DFT results

La2HfZrO7 (Imma), neutral vacant Hf site, simulation box of 44 atoms / DFT (r2SCAN) / mean outward shift of the defect site's first shell of neighbours 0.195 Å / largest shift of a host atom 0.328 Å
Co2PtNi (I4/mmm) / hybrid DFT (HSE06) / calculated band gap 0.00 eV